Computed values

With r²SCAN+rVV10//rev-vdW-DF2, we obtain for the reaction Ru(cymene)(chd)* → Ru(cyclo[C(C(CH3)2)CHCHC(CH3)CHCH])(chd)* + H* on Ru(0001) precovered with 10.1 H per nm² (1.59 nm² cell, chd: 1,3-cyclohexadiene, cymene: p-cymene) (remark: the same calculation in rev-vdW-DF2 missed its lab check on clean surfaces' barriers; the search may have missed a lower arrangement of the layer; any barrier to entering the layer is left out) an energy of the transition state relative to the gas-phase reactant of -1.57 eV. With r²SCAN+rVV10//rev-vdW-DF2, we obtain for RhCl(CO)2* → Rh(CO)2* + Cl* on Rh(111) already carrying 7.9 × 10¹⁴ CO/cm² (slab area 1.01 × 10⁻¹⁴ cm² per cell) (remark: the same calculation in rev-vdW-DF2 missed its lab check on clean surfaces' barriers; the barrier may be too high, as the path starts above the reactants' lowest state; the layer rearranges into a higher form than its reference, and a lower one may exist; any barrier to entering the layer is left out; the slab's lower magnetic state isn't used) an energy of the transition state relative to the gas-phase reactant of -2.31 eV. Calculations on the MoSi2(112) surface reaction SiH3Cl* → SiH2Cl* + H* (tetragonal structure, Si-terminated slab, 16.9 at./nm² of preadsorbed Si) (slab area 1.24 × 10⁻¹⁴ cm² per cell) with rev-vdW-DF2 (remark: this method missed its lab check on clean surfaces' barriers; the layer has a lower arrangement that the search missed; the surface itself rearranges; counts from the reactant's rearranged layer) yield an energy of the transition state relative to the gas-phase reactant of -0.02 eV and an energy of the transition state less that on the clean surface, both relative to the gas of -0.01 eV. Calculations on the reaction MoOCl4* → MoCl4* + O* on Mo(110) precovered with 7.1 CH3 per nm² (1.12 nm² cell) with rev-vdW-DF2 (remark: this method missed its lab check on clean surfaces' barriers; the barrier may be too high, as the path starts above the reactants' lowest state; the layer rearranges into a higher form than its reference, and a lower one may exist) yield an energy of the transition state relative to the gas-phase reactant of -2.22 eV and an energy of the transition state less that on the clean surface, both relative to the gas of 3.69 eV. With RPBE//rev-vdW-DF2, we obtain for the decomposition SiHCl3* → SiCl3* + H* over Si-terminated IrSi(011), indexed with b < a < c an energy of the transition state relative to the gas-phase reactant of 0.40 eV. With RPBE//rev-vdW-DF2, we obtain for the reaction Ir(cod)(Cp)* → Ir(cyclo[CCHCHCHCH])(cod)* + H* on Ir(111) (cod: 1,5-cyclooctadiene) (remark: the barrier may be too low, as DFT didn't follow the whole path) an energy of the transition state relative to the gas-phase reactant of 0.54 eV. With RPBE//rev-vdW-DF2, we obtain for CH3CH2CH3* dissociation to CH3CH2CH2* + H* over the Ru/Si-terminated CsCl-type RuSi(110) slab an energy of the transition state relative to the gas-phase reactant of 1.59 eV. Calculations on the elementary step SiI3OCH(CH3)2* + * → SiI2OCH(CH3)2* + I* on C54-TiSi2(111) with Si termination with RPBE//rev-vdW-DF2 yield an energy of the transition state relative to the gas-phase reactant of 0.79 eV. With optB88-vdW//rev-vdW-DF2, we obtain for the elementary step AlH(CH3)F* → AlHF* + CH3* on IrAl(110) with mixed Al/Ir termination (remark: the same calculation in rev-vdW-DF2 missed its lab check) an energy of the transition state relative to the gas-phase reactant of -2.07 eV. With RPBE//rev-vdW-DF2, we obtain for the reaction Ni(tmeda)Cl2* → Ni(CH3N(CH2)CH2CH2N(CH3)CH3)Cl2* + H* on Al/Ni-terminated NiAl(110) precovered with 6.1 Cl per nm² (1.64 nm² cell, tmeda: tetramethylethylenediamine) (remark: the search may have missed a lower arrangement of the layer; the barrier may be too low, as DFT didn't follow the whole path; any barrier to entering the layer is left out; may be bound too weakly, as this method favours another spin) an energy of the transition state relative to the gas-phase reactant of 1.52 eV. Calculations on the bond scission of adsorbed SiBr2(CH3)2 that gives SiBr(CH3)2* and Br* on tungsten (110) with RPBE//rev-vdW-DF2 (remark: the barrier may be too low, as DFT didn't follow the whole path; the top lies below the separated reactants or products) yield an energy of the transition state relative to the gas-phase reactant of 0.64 eV.